crystal & symmetry & system & functional & remark & result \\
\hline
Mg2Sr3 & P4/mmm, no. 123 & (110) face, slab thickness = 11.8 Å & r2SCAN meta-GGA & - & work function Φ 2.8 eV \\
VTlF2 & R-3m & (11-20) surface, 8.2 Å film & HSEsol & - & maximum site-projected spin moment 2.433 μB \\
SnHgCu2Te4 & I-42m, no. 121 & selenium incorporated on the mercury sublattice (SeHg), 1/4 substitution & r2SCAN+rVV10 & - & calculated highest occupied to lowest unoccupied eigenvalue gap 0.037 eV \\
Pd6Ca2As3 & P-62m, no. 189 & (10-10) face, slab thickness = 6.3 Å & HSEsol & doubtful: it includes the strain energy of another functional's geometry & surface energy γ 1.1 J m⁻² \\
Mo4WNb2 & R3m, no. 160 & vanadium incorporated on the molybdenum sublattice (next to 4 Mo and 4 Nb), 1/16 substitution & DFT (PBEsol) & - & density of states within about 0.4 eV of the Fermi energy 0.541 states/eV per atom \\
VScB4 & - & (11-20) surface slab, thickness ~8 Å, Ti replacing the outermost Sc atoms & DFT (PBEsol) & - & work function Φ 5.1 eV \\
GaHf4GeC2 & P-6m2, no. 187 & fluorine incorporated on the carbon sublattice (FC), 1/8 substitution & HSE06 hybrid DFT & - & density of states within about 0.4 eV of the Fermi energy 0.283 states/eV per atom \\
AgAu2Mn & I-4m2, no. 119 & nickel incorporated on the silver sublattice (NiAg), 1/9 substitution & PBEsol+DMFT & - & largest screened d-shell local moment in the paramagnetic phase 3.951 μB; instantaneous d-shell moment (maximum over sites) 4.023 μB \\
GaInB2As4 & P1, no. 1 & (010) face, slab thickness = 7.4 Å & HSE06 hybrid DFT & - & CBM depth below vacuum 4.3 eV \\
diplatinum silicide & P31m, no. 157 & rhenium incorporated on the platinum sublattice (RePt) (4-fold site), 1/18 substitution & HSE06 hybrid DFT & doubtful: it includes the strain energy of another functional's geometry & energy of substitution 2.3 eV \\
CaSr2P4 & Cc, no. 9 & - & r2SCAN meta-GGA & - & calculated largest energy gap near the Fermi level 1.139 eV; calculated highest occupied to lowest unoccupied eigenvalue gap 1.139 eV \\
Ga3In5N8 & Pm, no. 6 & neutral gallium antisite on the indium site (GaIn) (site 3 of 5), 32 atoms per supercell, pure elements as reference & MACE-MPA-0 (machine-learned potential) & - & energy of formation -0.8 eV \\